DFT results

HSE06 run on TaAlN (tantalum aluminum nitride) in P4/nmm finished: computed bandgap energy = 0.0 eV